Computed values

## first intermediate in the aqueous cleavage of the Si-N bond of Si(NH2)2F-NHSiH3 (a cluster model of silicon nitride) by water (helped by ethylenediamine), 3 further explicit waters, etchant at 1 mol/L, associative path; at this point: adduct
B3LYP-D4/C-PCM results
Si-N distance (bond to the leaving group): 1.744 Å
Si-O distance (new bond): 1.907 Å
angle between the new bond and the bond to the leaving group: 90 degrees

## Si(100)-(2×1):H with one H per dimer atom, reaction HfCp2Me2 → Hf(C5H5)2Me* + Me* (opening one of the surface's Si-Si bonds; HfCp2Me2 = bis(cyclopentadienyl)dimethylhafnium), supercell area 1.18 nm², p_gas = 10 Pa
transition-state theory on HSE06-D3(BJ)//r2SCAN+rVV10 results
remark: r2SCAN+rVV10 missed its lab check on sticking probabilities; a lower path may exist; with estimated vibrations
log10 of the net rate per site in s⁻¹, ignoring competing reactions (150 °C): -19.7
log10 of the net rate per site in s⁻¹, ignoring competing reactions (250 °C): -16.4
log10 of the net rate per site in s⁻¹, ignoring competing reactions (350 °C): -14.1
log10 of the net rate per site in s⁻¹, ignoring competing reactions (450 °C): -12.5